DFT results

ScInGa2O6 (R3), +0.75% biaxial strain in the (0001) plane by SevenNet-0+D3(BJ) (machine-learned potential) → volume 11.2 Å³/atom